{"formula": "gaseous Ir(hfac)(CO)2⁻", "case": "doublet, anion of: dicarbonyl(hexafluoroacetylacetonato)iridium", "xc": "ωB97X-D3(BJ)", "Hirshfeld partial charge on iridium [e]": 0.13, "Hirshfeld charge on the hexafluoroacetylacetonato ligand [e]": -0.97, "stockholder (Hirshfeld) charge on each carbon monoxide ligand [e]": -0.08, "Hirshfeld spin population ρ_spin(Ir)": 0.01, "Hirshfeld spin population on the hexafluoroacetylacetonato ligand": 0.98, "spin population of each coordinated CO from Hirshfeld analysis": 0.01}
{"formula": "gaseous IrCp(PH3)", "case": "name: (cyclopentadienyl)(phosphine)iridium", "xc": "ωB97X-D3(BJ)", "Hirshfeld partial charge on iridium [e]": -0.08, "Hirshfeld partial charge on the cyclopentadienyl (Cp) ligand [e]": -0.04, "Hirshfeld partial charge on the phosphine ligand [e]": 0.12, "Hirshfeld spin population ρ_spin(Ir)": 1.48, "Hirshfeld spin population of the cyclopentadienyl (Cp) group": 0.37, "Hirshfeld spin population on the PH₃ ligand": 0.15}
{"formula": "gaseous Ir(EtCp)(CO)2⁺", "case": "doublet, cation of: dicarbonyl(ethylcyclopentadienyl)iridium", "xc": "ωB97X-D3(BJ)", "Hirshfeld partial charge on iridium [e]": 0.21, "Hirshfeld charge on the EtCp ligand [e]": 0.50, "stockholder (Hirshfeld) charge on each carbon monoxide ligand [e]": 0.14, "Hirshfeld spin population ρ_spin(Ir)": 0.50, "Hirshfeld spin population on the ethylcyclopentadienyl ligand": 0.32, "spin population of each coordinated CO from Hirshfeld analysis": 0.09}
{"formula": "gaseous IrI(CO)2", "case": "name: dicarbonyliodoiridium", "xc": "ωB97X-D3(BJ)", "Hirshfeld partial charge on iridium [e]": 0.07, "Hirshfeld partial charge on iodine [e]": -0.13, "stockholder (Hirshfeld) charge on each carbon monoxide ligand [e]": 0.03}